DFT results

LAK on r²SCAN geometries predicts that an O atom (bonded to 1 In, 1 Ga and 1 Zn at 1.79 to 2.07 Å) in amorphous InGaZnO4 (cooled at 270 K/ps) (defect-free, quenched sample 1) (remark: such values missed their lab check; a learned potential made the glass) has a ¹⁷O quadrupole coupling constant (C_Q) of 4.59 MHz.